With r²SCAN+rVV10, we obtain for orthorhombic GaCu5O3S (space group #29) a V/N of 13.6 A^3/atom.

With r²SCAN+rVV10, we obtain for rhombohedral Zn5Se4S (space group #160) a V/N of 21.9 A^3/atom.